Calculated properties

| Compound | Case | Method | Remark | Minimum energy thermochemically required for the reaction at 0 K [eV] |
|---|---|---|---|---|
| dissociative electron attachment to gas-phase SiHClI2 yielding Cl⁻ and SiHI2 | - | ωB97M-V//ωB97X-D3(BJ) | not checked against measurements | 0.94 |
| gas-phase dissociative ionization e⁻ + SiMe4 → SiMe3⁺ + CH3 + 2 e⁻ | - | ωB97M-V//ωB97X-D3(BJ) | not checked against measurements | 10.07 |
| gas-phase IrH(PF3)⁺ production via e⁻ + IrH(PF3)2 → IrH(PF3)⁺ + PF3 + 2e⁻ | - | B2GP-PLYP-D3(BJ)//ωB97X-D3(BJ) | not checked against measurements | 10.16 |
| gas-phase dissociative ionization e⁻ + nBu → 1-C4H8⁺ + H + 2 e⁻ | parent molecule: butyl radical | r2SCAN-D4//ωB97X-D3(BJ) | not checked against measurements | 10.73 |